First-principles data

r2SCAN predicts that Ca4C3 (space group P2/m) has a theoretical band gap Eg of 0.00 eV.
r2SCAN gives Ba₂SnO₃ (space group P6₃/mcm) a heat of formation of -2.18 eV atom⁻¹.
r2SCAN+rVV10 predicts that RbAgSnBi₂ (space group Pnma) has a heat of formation of -0.16 eV atom⁻¹.
r2SCAN gives ordered Mg₂Ge₀.₅Si₀.₅O₄ (space group F4̄3m) a volumetric mass density of 3.99 g/cc, a formation energy with respect to competing phases of 32 meV atom⁻¹ and a cohesive energy per atom of 5.51 eV atom⁻¹.